First-principles data

CdHg<sub>4</sub>SeTe<sub>4</sub> (I-4, No. 82) was studied in SevenNet-l3i5 (machine-learned potential), where its lowest optical phonon at the zone centre (negative if imaginary) equals 19.38 cm⁻¹.
Within MACE-MPA-0 (machine-learned potential), As<sub>4</sub>Mg<sub>2</sub>SiSn (C2, No. 5) is found to have a lowest optical phonon at the zone centre (negative if imaginary) of 49.52 cm⁻¹.